Simulation summary

TiHf2Ge6 (C222) by PBEsol => density of states within about 0.4 eV of the Fermi level 0.413 states/eV per atom, shear modulus (Hill average) 94.53 GPa, Young's modulus (Hill average) 227.5 GPa, highest zone-centre vibration of the computed cell 262.4 cm⁻¹, Poisson's ratio (Hill average) 0.203, longitudinal speed of sound in a polycrystal 5.228 km/s
ordered ScNi4Al0.5In0.5 (Immm) by r2SCAN => density of states within about 0.4 eV of the Fermi level 0.705 states/eV per atom, highest zone-centre vibration of the computed cell 455.4 cm⁻¹, energy of mixing from ScNi4Al and ScNi4In in the Cmmm structure -0.224 meV/atom
AlB2-type ScZn2 by r2SCAN+D3(BJ)-ATM => density of states within about 0.4 eV of the Fermi level 0.610 states/eV per atom, Drude plasma energy (mean over directions) 5.688 eV, Drude plasma energy (in the basal plane) 4.877 eV, Drude plasma energy (along c) 7.035 eV, resistivity times mean free path, ρλ (mean over directions) 9.881 10⁻¹⁶ Ω m², resistivity times mean free path, ρλ (in the basal plane) 12.95 10⁻¹⁶ Ω m²
Nb5Rh (P2/m) by HSE06 => density of states within about 0.4 eV of the Fermi level 0.652 states/eV per atom